Calculated properties

[HSE06] Sc4ZrAg (P4/mmm, No. 123): calculated band gap = 0.00 eV
[r²SCAN+rVV10] FeNiTe (P-3m1) (remark: doubtful: differences from other cells or methods may come from unequal k-meshes, smearings or other settings): magnetic moment = 1.09 μB/atom
[BLYP] Au2SnBi (11-20) (P-6m2, No. 187), 4.5 Å film: density of states within about 0.2 eV of the Fermi level = 0.442 states/eV per atom
[r²SCANh] Zn8N4H3F (C222) (remark: doubtful: it includes the strain energy of another functional's geometry): energy of mixing from Zn2NF and Zn2NH in the I41/amd structure = -6.372 meV/atom
[r²SCAN+D3(BJ)+SOC] SiSn (Fmmm, No. 69), neutral Si vacancy (V_Si), 32-atom cell, Sn-rich (remark: doubtful: it includes the strain energy of another functional's geometry): formation energy = 1.43 eV
[rev-vdW-DF2] SrAu2Al2 (100) (I4/mmm, No. 139), 8.6 Å film: density of states within about 0.2 eV of the Fermi level = 0.602 states/eV per atom
[HSE06] Zr4NiCu (101) (P4/mcc, No. 124), 4.0 Å film: work function = 3.52 eV
[HISS] Co4ZnGa3 (R-3m, No. 166): calculated band gap = 0.00 eV